First-principles data

| crystal | system | theory | remark | result |
|---|---|---|---|---|
| OH-terminated amorphous SiO<sub>2</sub> (4.1 OH nm⁻²) | H2 adsorbed on a full inhibitor layer of (dimethylamino)dimethyl(octyl)silane (bound by SiMe2(nOct)(NMe2) + H* → SiC10H23* + C2H7N; 2.8 per nm²), 1.45 nm² cell, gas at 10 Pa | transition-state theory on rev-vdW-DF2//r²SCAN+rVV10 | r2SCAN+rVV10 missed its lab check on layers' densities and losses; one patch of a glass that a learned potential made; the reference surface relaxed to a lower form; the slab has a lower form | log10 θ<sub>eq</sub> of the intact molecule at 250 °C, neglecting reactions -9.2 |
| TiN(100) (clean surface) | reaction C3H7O* + H2 → iPrOH + H* at a full inhibitor layer of isopropanol (bound by iPrOH → C3H7O* + ½ H2; 5.0 per nm²), 1.78 nm² cell, gas at 10 Pa | transition-state theory on r²SCAN+rVV10 | this method missed its lab check on layers' densities and losses; the reference surface relaxed to a lower form | log10 of net reaction events per site per second at 150 °C, disregarding competing reactions -13.1; log10 of net reaction events per site per second at 250 °C, disregarding competing reactions -9.1; log10 of net reaction events per site per second at 350 °C, disregarding competing reactions -6.4; log10 of net reaction events per site per second at 450 °C, disregarding competing reactions -4.5 |
| bare Ru(10-10) slab | RuO4 adsorbed, 0.92 nm² cell, gas at 10 Pa | transition-state theory on optB88-vdW//r²SCAN+rVV10 | not checked against measurements; a bond of the adsorbed molecule is much longer than in the gas; its electronic state is in doubt; r2SCAN+rVV10's magnetism here may be an artefact | log10 θ<sub>eq</sub> of the intact molecule at 250 °C, neglecting reactions 0.0 |
| bare W(110) slab | reaction Hf(NMe2)4 → C8H23HfN4* + H* (by C-H scission; Hf(NMe2)4 = tetrakis(dimethylamido)hafnium) at a full inhibitor layer of FC6H4NH2 (bound by FC6H4NH2 → C6H5NF* + ½ H2; 2.7 per nm²), less one molecule per cell,, 1.48 nm² cell, gas at 10 Pa | transition-state theory on rev-vdW-DF2//r²SCAN+rVV10 | not checked against measurements; with estimated vibrations | Arrhenius E<sub>a</sub> of the reaction from the adsorbed state at 250 °C 0.22 eV; log10 of the forward rate constant from the adsorbed state (s⁻¹) at 250 °C 11.0; log10(k_−1/s⁻¹) for the reverse step at 250 °C 4.4; log10 of the reaction probability at 250 °C -3.5 |
| bare Cu(111) slab | reaction HfCpCl3 → Hf(C5H5)Cl2* + Cl* (HfCpCl3 = trichloro(cyclopentadienyl)hafnium) at a full inhibitor layer of acetic acid (bound by AcOH → C2H3O2* + ½ H2; 6.7 per nm²), 1.48 nm² cell | rev-vdW-DF2//r²SCAN+rVV10 | not checked against measurements; an unconfirmed saddle; the inhibitors move aside, over an unknown barrier | ΔE‡ relative to the separated reactants 0.78 eV; surface reaction barrier starting from the adsorbed state 1.15 eV; transition-state destabilization by the inhibitor (positive if raised), inhibited minus uninhibited surface at their respective best sites 1.35 eV |
| hydroxylated monoclinic HfO2(-111), with 2.3 terminal OH and 2.3 bridging OH per nm² | reaction O-H* + MoO2Cl2 → O-MoO2Cl* + HCl at a full inhibitor layer of butanethiol (bound by BuSH + OH* → C4H9S* + H2O; 3.8 per nm²), less one molecule per cell,, 1.31 nm² cell | optB88-vdW//r²SCAN+rVV10 | not checked against measurements; from a constrained structure, not a true saddle | ΔE‡ relative to the separated reactants -0.81 eV; surface reaction barrier starting from the adsorbed state 1.05 eV; transition-state destabilization by the inhibitor (positive if raised), inhibited minus uninhibited surface at their respective best sites 0.87 eV |
| disordered RuO<sub>2</sub>/Ru(0001) with 3.8 OH nm⁻², a stand-in for ruthenium's native oxide | reaction O-H* + MoO2Br2 → O-MoOBr2(OH)*, 1.57 nm² cell | r²SCAN+rVV10 | a structure isn't fully relaxed; one patch of a glass that a learned potential made; other bonds change too | H–O separation at the saddle point for the bond that forms 1.10 Å; Mo–O separation at the saddle point for the bond that forms 1.89 Å; d<sub>TS</sub>(O–H) of the bond cleaved in the reaction 1.36 Å; lower limit of the transition-state imaginary frequency 422 1/cm |
| Si(110) slab with one H adsorbed on each Si atom of the top layer | reaction Ru(dmbd)(CO)3 → Ru(dmbd)(CO)2* + CO (Ru(dmbd)(CO)3 = tricarbonyl(2,3-dimethylbutadiene)ruthenium), 1.25 nm² cell, gas at 10 Pa | transition-state theory on ωB97M-V//r²SCAN+rVV10 | r2SCAN+rVV10 missed its lab check on sticking probabilities | Arrhenius E<sub>a</sub> of the reaction from the adsorbed state at 250 °C 1.48 eV; log10 of the forward rate constant from the adsorbed state (s⁻¹) at 250 °C -0.9; log10(k_−1/s⁻¹) for the reverse step at 250 °C 6.2; log10 of the reaction probability at 250 °C -14.4 |